First-principles data

## hafnium cobalt silicide (HfCoSi) in R-3m, No. 166
SevenNet-l3i5 (machine-learned potential) results
formation energy: -0.46 eV/atom